[GGA-PBEsol] elemental ruthenium (space group Fm-3m), under a constant hydrostatic tension of 2 GPa, in tension along [100], other stresses relaxed, stress and strain counted from the hydrostatic state: true tensile stress at 1% strain = 3.34 GPa, true tensile stress at 2.5% strain = 8.28 GPa, true tensile stress at 5% strain = 16.8 GPa
[RPBE] copper (space group Fm-3m), ordered alloy with Pb substituting for 1 of 16 Cu atoms, neutral Cu15Pb cell of symmetry Im-3m, in tension along [110], other stresses relaxed: true tensile stress at 8.1% strain = 2.97 GPa, true tensile stress at 8.8% strain = 2.86 GPa, true tensile stress at 10% strain = 2.44 GPa
[GGA-PBEsol] aluminium arsenide (space group F-43m), under a constant hydrostatic pressure of 4 GPa, in tension along [111], other stresses relaxed, stress and strain counted from the hydrostatic state: true tensile stress at 15% strain = 17.2 GPa, true tensile stress at 17.5% strain = 18.6 GPa, true tensile stress at 20% strain = 19.3 GPa, true tensile stress at 22.5% strain = 19.2 GPa, true tensile stress at 25% strain = 18.4 GPa
[RPBE] Zr (space group P63/mmc), in tension along [2-1-10], other stresses relaxed: true tensile stress at 1% strain = 0.93 GPa, true tensile stress at 2.5% strain = 2.25 GPa, true tensile stress at 3.8% strain = 2.96 GPa, true tensile stress at 4.4% strain = 3.13 GPa, true tensile stress at 5% strain = 3.18 GPa, true tensile stress at 5.6% strain = 3.10 GPa